First-principles data

* Li2Al (space group Immm): OFR2 density of states within about 0.4 eV of the Fermi level 0.275 states/eV per atom